First-principles data

We ran SevenNet-0 (machine-learned potential) on Ni10HgAu (C2/m) and found that its formation energy per atom is 0.11 eV/atom.
When Hf4BiAsP2 (P-6m2) is calculated with DFT (PBEsol) (remark: without LO-TO splitting), the top zone-centre optical mode is 389 cm^-1.
We ran HSE12 on the (10-10) surface of Mg3RhPt2In3 (P-62m) (13.3 Å film) and found that its D(E) averaged from about 0.2 eV below to about 0.2 eV above EF is 0.354 states/eV per atom.
We ran DFT (PBEsol) on a (100) slab of HgTlCl (approximately 9 Å thick, indexed in the ordered unit cell, with Br on the outermost Cl sites) and found that its electron affinity (EA) is 4.02 eV.